compound, symmetry, functional, log moment slope with log volume, hydrostatic bulk modulus [GPa]
AlCrY2C, #123, DFT-r2SCAN, 0.87, 92.4